Task: estimate the HISS result for the orthorhombic Ti<sub>2</sub>V<sub>2</sub>GaS<sub>8</sub> (110) surface in Imm2, orthorhombic (14.5 Å slab) (remark: doubtful).
Answer: electron affinity 5.2 eV